| Formula | Symmetry | System | Method | Remark | Result |
|---|---|---|---|---|---|
| Si(110) surface with all other sites capped by H | - | band of the Si-H stretch of SiH bonded to three Si (2 modes per cell) at the reacting site after the step SiH2Cl2(g) → SiH2Cl* + Cl* (at two bonded surface atoms (bare Si and bare Si)), 1.3 nm² cell | rev-vdW-DF2 | the product may have lower forms | harmonic band position averaged over modes with intensities as weights 2099 1/cm |
| underdense amorphous InGaZnO4 of density 4.75 g/cm³ | - | In atom (neighbours O at 2.01, 2.07, 2.14, 2.16 and 2.36 Å; nearest metal Ga at 3.29 Å; 4.99 Å from the defect) at an O vacancy (charge +1; the missing O was bonded to 1 In and 2 Ga; nearest metals Ga at 1.9 Å, In at 2.2 Å, Ga at 2.6 Å, Zn at 3.2 Å and Zn at 3.3 Å) | HSE06 on r²SCAN geometries | a learned potential made the glass; this form is never the stable one in HSE06 | s-channel spin population in the atom's projector augmented-wave sphere 0.006 electrons; p spin population ρp inside the atom's PAW sphere 0.003 electrons; d-projected spin population within the atomic PAW sphere 0.001 electrons |
| monoclinic hafnia | #14 | Sn replacing Hf neighboring a N interstitial, charge +3, C1 symmetry | PBEsol at r²SCAN's lattice | the structure may be metastable in r2SCAN | mean N–O distance over 3 neighbors of the defect N atom in a 96-site cell with one k-point 1.413 Å |
| amorphous In-Zn oxide (In:Zn = 1:5) | - | Zn atom (bonded to 4 O; to 5 O without the defect; 2.41 Å from the defect) at interstitial H (charge +1; as a hydroxyl; nearest metals Zn at 2.4 Å, Zn at 2.5 Å, Zn at 2.6 Å, Zn at 2.6 Å and Zn at 2.7 Å) | DFT (r2SCAN) | such values missed their lab check; a learned potential made the glass; includes a lasting rearrangement of the glass | ⁶⁷Zn NQCC (C_Q) 18.7 MHz; asymmetry parameter η of the electric field gradient tensor 0.10 |
| O vacancy with 2 N replacing 2 neighboring O near the a-SiO2/a-InGaZnO4 interface (model 2) | - | 3.2 Å into the amorphous InGaZnO4 from interface 1 | TASK | one site in one model; a nearby site is lower; a lower state of another sort isn't counted; the defect moves or rebonds away from this site; includes a wider rearrangement of the stack; an unsure charge correction; the same calculation in HSE06 missed its lab check | ε(+4/0) − E_VBM, a-InGaZnO4 1.45 eV |
| reaction cyclo[C(CH2CH3)CH2CH2CHCH]* → EtCpH* + H* on Ni/Si-terminated NiSi(010) (axes b < a < c) | - | EtCpH: 1-ethylcyclopentadiene | harmonic transition-state theory on RPBE//rev-vdW-DF2 | - | log10(kf/s⁻¹) at 200 °C 6.7; log10(kf/s⁻¹) at 300 °C 7.8; log10(kf/s⁻¹) at 400 °C 8.6; 300 °C reverse rate constant per site at unit coverages, log10(k/s⁻¹) 2.9 |
| amorphous InGaZnO_x (In/Ga/Zn molar ratio 2/1/2) | - | O atom (neighbours Ga at 1.86 Å (which has 3 O), Zn at 2.12 Å (5 O), In at 2.20 Å (5 O), In at 2.20 Å (6 O); 2.69 Å from the defect) at an O vacancy (charge +1; the missing O was bonded to 2 Ga and 1 Zn; nearest metals Ga at 1.6 Å, Ga at 1.9 Å, Zn at 2.1 Å, Zn at 3.0 Å and In at 3.2 Å) | HSE06 on r²SCAN geometries | a learned potential made the glass; this form is never the stable one in HSE06 | s-channel spin population in the atom's projector augmented-wave sphere 0.005 electrons; p spin population ρp inside the atom's PAW sphere 0.041 electrons |
| bare Cu(111) | - | HfCl4 adsorbed on a full inhibitor layer of 1,3-dimethylimidazol-2-ylidene (bound by IMe → C5H7N2* + ½ H2; 3.4 per nm²), 1.48 nm² cell, gas at 10 Pa | transition-state theory on optB88-vdW//r²SCAN+rVV10 | not checked against measurements; the adsorbed precursor has a lower state, perhaps behind a barrier; with estimated vibrations | log10 of the equilibrium fractional coverage by the intact molecule at 250 °C, ignoring reactions -5.7 |